Calculated properties

hexagonal InNi₃, at a temperature of 600 K | r2SCAN | median mean free path of heat-carrying phonons 5.6 nm | median group velocity of heat-carrying phonons 2.4 km/s | median τ of heat-carrying phonons 2.2 ps
Ba₃BPS₇ in #62, at a temperature of 300 K | r2SCAN+rVV10 | median mean free path of heat-carrying phonons 14 nm | median group velocity of heat-carrying phonons 2.0 km/s | median τ of heat-carrying phonons 6.5 ps